DFT results

Q: What does ωB97M-V//ωB97X-D3(BJ) give for gaseous Ni(PMe3) (name: (trimethylphosphine)nickel) (remark: a ground state's spin is unsure)?
A: The relative electronic energy of the triplet (singlet = 0) is 0.12 eV.

Task: estimate the ωB97M-V//ωB97X-D3(BJ) result for gaseous Rh(C2H4)⁻ (singlet, anion of: (ethylene)rhodium) (remark: spin-contaminated).
Answer: relative electronic energy of the triplet (singlet = 0) 0.23 eV

Q: What does PBE0-D3(BJ)//ωB97X-D3(BJ) give for gaseous IrCl2Br2⁺ (singlet, cation of: dibromodichloroiridium)?
A: The relative electronic energy of the triplet (singlet = 0) is 0.36 eV.

Task: estimate the r2SCAN-D4//ωB97X-D3(BJ) result for gaseous HfCpBr (name: bromo(cyclopentadienyl)hafnium) (remark: a ground state's spin is unsure).
Answer: relative electronic energy of the triplet (singlet = 0) -0.04 eV

Q: What does r2SCAN-D4//ωB97X-D3(BJ) give for gaseous Ti(C5Me5)(OMe)2⁻ (singlet, anion of: dimethoxo(pentamethylcyclopentadienyl)titanium) (remark: a ground state's spin is unsure; more diffuse functions might bind the anion more; the ion is at best metastable)?
A: The relative electronic energy of the triplet (singlet = 0) is 0.11 eV.

Q: What does PBE0-D3(BJ)//ωB97X-D3(BJ) give for gaseous Ta(NtBu)H (name: (tert-butylimido)hydridotantalum) (remark: a ground state's spin is unsure; lacks the spin-orbit correction)?
A: The relative electronic energy of the triplet (singlet = 0) is -0.04 eV.

Q: What does ωB97M-V//ωB97X-D3(BJ) give for gaseous RhCl2(NH2) (name: amidodichlororhodium) (remark: a ground state's spin is unsure)?
A: The relative electronic energy of the triplet (singlet = 0) is -0.02 eV.

Task: estimate the PBE0-D3(BJ)//ωB97X-D3(BJ) result for gaseous Zr(NEtMe)3⁻ (singlet, anion of: tris(ethylmethylamido)zirconium) (remark: more diffuse functions might bind the anion more).
Answer: relative electronic energy of the triplet (singlet = 0) 0.24 eV

Task: estimate the r2SCAN-D4//ωB97X-D3(BJ) result for gaseous MoH(CO)4⁺ (singlet, cation of: tetracarbonylhydridomolybdenum).
Answer: relative electronic energy of the triplet (singlet = 0) 0.56 eV

Q: What does r2SCAN-D4//ωB97X-D3(BJ) give for gaseous IrBr4⁺ (singlet, cation of: iridium tetrabromide)?
A: The relative electronic energy of the triplet (singlet = 0) is 0.46 eV.

Q: What does r2SCAN-D4//ωB97X-D3(BJ) give for gaseous MoO(acac)⁻ (singlet, anion of: (acetylacetonato)oxomolybdenum) (remark: the triplet is spin-contaminated, so the true gap may differ much)?
A: The relative electronic energy of the triplet (singlet = 0) is 0.01 eV.

Q: What does ωB97M-V//ωB97X-D3(BJ) give for gaseous HfCl⁺ (singlet, cation of: hafnium monochloride) (remark: spin-contaminated)?
A: The relative electronic energy of the triplet (singlet = 0) is 0.36 eV.

Task: estimate the B2GP-PLYP-D3(BJ)//ωB97X-D3(BJ) result for gaseous ZrCl2(OEt)⁻ (singlet, anion of: dichloro(ethoxo)zirconium).
Answer: relative electronic energy of the triplet (singlet = 0) 0.33 eV

Task: estimate the B2GP-PLYP-D3(BJ)//ωB97X-D3(BJ) result for gaseous RuO2F2 (name: difluorodioxoruthenium).
Answer: relative electronic energy of the triplet (singlet = 0) 0.64 eV

Task: estimate the B2GP-PLYP-D3(BJ)//ωB97X-D3(BJ) result for gaseous IrO2Br2⁺ (singlet, cation of: dibromodioxoiridium).
Answer: relative electronic energy of the triplet (singlet = 0) 1.15 eV

Q: What does r2SCAN-D4//ωB97X-D3(BJ) give for gaseous Ti(NMe2)(OH)2⁻ (singlet, anion of: (dimethylamido)dihydroxotitanium) (remark: a ground state's spin is unsure)?
A: The relative electronic energy of the triplet (singlet = 0) is 0.10 eV.